Calculated properties

| Formula | Case | Functional | Remark | Intrinsic coercive field from the path's steepest slope (forward) [MV/cm] | Intrinsic coercive field from the path's steepest slope (backward) [MV/cm] |
|---|---|---|---|---|---|
| wurtzite Zn<sub>0.67</sub>Mg<sub>0.33</sub>O doped with Al (8.33% of cation sites), charge-compensated by cation vacancies (4.17% of cation sites) | stress-free, single Zn<sub>26</sub>Mg<sub>16</sub>Al<sub>4</sub>O<sub>48</sub> special quasirandom structure, collective polarization reversal through the hexagonal-BN-like intermediate | DFT-r2SCAN | the same calculation in r2SCAN+rVV10 missed its lab check; real films switch at far lower fields | 8.1 | 7.6 |
| polar orthorhombic (Pca21) ZrO<sub>2</sub> with La on 6.25% of the cation sites and Ta on 6.25% of the cation sites | uniform cation-plane-crossing switching path through Pbcm (oxygen crosses), (001) film, ε<sub>biax</sub> = 0%, one quasirandom Zr<sub>28</sub>La<sub>2</sub>Ta<sub>2</sub>O<sub>64</sub> cell | DFT (LDA) | the same calculation in r2SCAN+rVV10 missed its lab check; real films switch at far lower fields | 14.6 | 14.6 |
| wurtzite AlN co-doped with Zn (16.7% of cation sites) and Zr (16.7% of cation sites) | (0001) film with ε<sub>xx</sub> = ε<sub>yy</sub> = +3% in the film plane, one Al<sub>32</sub>Zn<sub>8</sub>Zr<sub>8</sub>N<sub>48</sub> SQS supercell, all dipoles reversed together via the layered hexagonal structure | DFT (LDA) | the same calculation in r2SCAN+rVV10 missed its lab check; real films switch at far lower fields | 13.9 | 13.4 |
| polar orthorhombic (Pca21) HfO<sub>2</sub> with Mg on 3.12% of the cation sites and W on 3.12% of the cation sites | zero pressure, single Hf<sub>30</sub>MgWO<sub>64</sub> SQS realization, uniform (no nucleation or domain walls) switching via Pbcm with through-plane O displacement past the cations | r2SCAN+rVV10 | this method missed its lab check; real films switch at far lower fields | 18.1 | 18.1 |
| polar orthorhombic (Pca21) Hf0.5Zr0.5O2 | (011) film at +1% biaxial strain, one quasi-random Hf16Zr16O64 cell, uniform polarization reversal with the polar and spacer layers swapping roles | r2SCAN+rVV10 | this method missed its lab check; real films switch at far lower fields | 14.1 | 14.4 |
| polar Pca2₁ ZrO<sub>2</sub> containing La on 6.25% of cation sites together with compensating O-site vacancies on 1.56% of O sites | uniform switching with polar-spacer interchange, (001) film, ε<sub>biax</sub> = -3%, one quasirandom Zr<sub>30</sub>La<sub>2</sub>O<sub>63</sub> cell | r2SCAN+rVV10 | this method missed its lab check; real films switch at far lower fields | 9.2 | 3.1 |
| polar orthorhombic (Pca21) HfO<sub>2</sub> with Y on 12.5% of the cation sites and Mo on 6.25% of the cation sites | zero pressure, single Hf<sub>26</sub>Y<sub>4</sub>Mo<sub>2</sub>O<sub>64</sub> SQS realization, uniform (no nucleation or domain walls) switching via Pbcm with through-plane O displacement past the cations | DFT-PBEsol | the same calculation in r2SCAN+rVV10 missed its lab check; real films switch at far lower fields | 19.3 | 20.0 |
| polar orthorhombic (Pca21) Hf0.5Zr0.5O2 with Al on 12.5% of the cation sites and W on 6.25% of the cation sites | stress-free, one quasi-random Hf13Zr13Al4W2O64 cell, uniform polarization reversal with oxygen crossing the cation planes, through Pbcm | DFT-PBEsol | the same calculation in r2SCAN+rVV10 missed its lab check; real films switch at far lower fields | 15.7 | 15.3 |
| wurtzite GaN co-doped with Ca (16.7% of cation sites) and Ti (16.7% of cation sites) | (0001) film with ε<sub>xx</sub> = ε<sub>yy</sub> = +2% in the film plane, one Ga<sub>32</sub>Ca<sub>8</sub>Ti<sub>8</sub>N<sub>48</sub> SQS supercell, all dipoles reversed together via the layered hexagonal structure | DFT-r2SCAN | the same calculation in r2SCAN+rVV10 missed its lab check; real films switch at far lower fields | 23.8 | 23.2 |
| polar orthorhombic (Pca21) HfO<sub>2</sub> with Al on 6.25% of the cation sites and Ta on 6.25% of the cation sites | uniform switching with polar-spacer interchange, (001) film, ε<sub>biax</sub> = -2%, one quasirandom Hf<sub>28</sub>Al<sub>2</sub>Ta<sub>2</sub>O<sub>64</sub> cell | DFT-PBEsol | the same calculation in r2SCAN+rVV10 missed its lab check; real films switch at far lower fields | 17.1 | 15.9 |
| polar orthorhombic (Pca21) Hf<sub>0.5</sub>Zr<sub>0.5</sub>O<sub>2</sub> with Mg on 6.25% of the cation sites and W on 6.25% of the cation sites | unstressed, a single quasi-random Hf<sub>14</sub>Zr<sub>14</sub>Mg<sub>2</sub>W<sub>2</sub>O<sub>64</sub> supercell, uniform P reversal in which polar and spacer layers trade places | r2SCAN+rVV10 | this method missed its lab check; another path to the same state is lower; real films switch at far lower fields | 12.2 | 11.9 |
| polar Pca2₁ ZrO<sub>2</sub> containing Nd on 6.25% of cation sites together with compensating O-site vacancies on 1.56% of O sites | uniform switching with polar-spacer interchange, (111) film, ε<sub>biax</sub> = 0%, one quasirandom Zr<sub>30</sub>Nd<sub>2</sub>O<sub>63</sub> cell | DFT-r2SCAN | the same calculation in r2SCAN+rVV10 missed its lab check; real films switch at far lower fields | 7.8 | 3.5 |